Computed values

When a surface Mo atom (bonded to O and 10 Mo, and to F of the adsorbate; 1.2 Å below the adsorbate-free surface's top heavy atom; one of 2 alike) beside reacted SiF4 (split into F3Si (on O) and F (on Mo)) on Mo(110) with one threefold-site O atom per two top-layer Mo atoms (2×1 periodicity) (0.89 nm⁻² coverage) is calculated with r2SCAN on r2SCAN+rVV10 geometries (remark: other products may be lower), the ground-state QTAIM charge of Mo is 0.43 e, the Bader charge on Mo in the core-hole state, including the charge of the hole is 0.02 e and the CLS_max − CLS_min for Mo 3d5/2 over like atoms (initial state) is 0.07 eV.